Calculated properties

[MACE-MPA-0 (machine-learned potential)] WMoO5 (Amm2, orthorhombic), biaxially strained by -1% in the (100) plane: strain energy per atom = 3.334 meV atom⁻¹, average in-plane stress (tensile positive) = -3.812 GPa
[PBE+rVV10L] ZrMoP2 (Imm2), +1.5% uniaxial strain along [001], other dimensions held: density of states within about 0.2 eV of the Fermi energy = 0.295 states/eV per atom, strain energy per atom = 2.739 meV atom⁻¹, uniaxial stress σ (positive in tension) = 3.635 GPa
[DFT (PBE)] Sc2InHf2N5 (R-3m, rhombohedral), under uniaxial strain of +2% in the [11-20] direction, other dimensions fixed: strain energy per atom = 5.232 meV atom⁻¹, uniaxial stress σ (positive in tension) = 6.466 GPa
[rev-vdW-DF2] In2AlSb3 (I-4m2, tetragonal), biaxially strained by +1% in the (001) plane: lowest zone-center optical phonon frequency (negative if imaginary) = 44.93 cm-1